{"formula": "Li12Pt9Al26Si", "sg": "P-3m1", "case": "(10-10) surface", "xc": "r2SCAN+rVV10", "surface energy [J/m2]": 1.2}
{"formula": "Ca2 Ge1 Pd2(010) surface", "sg": "Cmce", "xc": "r2SCAN+rVV10", "surface energy [J/m2]": 1.0}
{"formula": "SiH2S", "sg": "Amm2", "case": "(011) surface", "xc": "r2SCAN+rVV10", "surface energy [J/m2]": 0.2}
{"formula": "Al7 Ga1 La7 O24 Pb1(01-12) surface", "sg": "R3", "xc": "r2SCAN meta-GGA", "remark": "perhaps lowered by a distortion", "surface energy [J/m2]": 1.6}
{"formula": "Mg2MnTiN4", "sg": "P2/m", "case": "(111) surface", "xc": "DFT (PBEsol)", "surface energy [J/m2]": 1.2}
{"formula": "Zr16O7N17", "sg": "P1", "case": "(1-31) surface", "xc": "r2SCAN meta-GGA", "surface energy [J/m2]": 1.4}
{"formula": "YAgBr2Cl2", "sg": "Cmmm", "case": "(110) surface", "xc": "r2SCAN meta-GGA", "surface energy [J/m2]": 0.1}
{"formula": "Bi4 Br10 Ca12 Se2 Sr1(110) surface", "sg": "I4/mmm", "xc": "r2SCAN meta-GGA", "surface energy [J/m2]": 0.7}
{"formula": "tungsten(V) oxide(111) surface", "sg": "C2/c", "xc": "r2SCAN meta-GGA", "surface energy [J/m2]": 1.1}
{"formula": "Al1 N3 Zr4(10-11) surface", "sg": "P63/mmc", "xc": "r2SCAN meta-GGA", "surface energy [J/m2]": 2.0}
{"formula": "Ga1 Ni1 Sn1(021) surface", "sg": "Cmce", "case": "spin-unpolarized", "xc": "r2SCAN meta-GGA", "surface energy [J/m2]": 0.7}
{"formula": "Ac2 Ba1 O4(01-15) surface", "sg": "R-3m", "xc": "r2SCAN+rVV10", "surface energy [J/m2]": 0.7}
{"formula": "N8 Sc4 W1 Zr3(01-12) surface", "sg": "R-3m", "xc": "r2SCAN meta-GGA", "surface energy [J/m2]": 1.5}
{"formula": "phenacite-type dilithium tungstate(01-12) surface", "xc": "r2SCAN meta-GGA", "surface energy [J/m2]": 0.5}
{"formula": "Li1 N2 Na1 Sn2(001) surface", "sg": "Cm", "xc": "r2SCAN+rVV10", "remark": "may be polar", "surface energy [J/m2]": 0.7}
{"formula": "calcia(10-13) surface", "sg": "P63/mmc", "experimental value": "CaO (Fm-3m): mean surface energy = 1.31 J/m² (298 K, surface enthalpy)", "xc": "r2SCAN meta-GGA", "surface energy [J/m2]": 1.3}